Calculations on substitutional Mn in germanium-I (lowest formation energy configuration for each q) with DFT-HSE06 (remark: a charge isn't stable at this strain) yield a thermodynamic transition level 0/-1 above the valence band edge for +2% biaxial strain on (001), in the most stable defect orientation of -0.073 eV.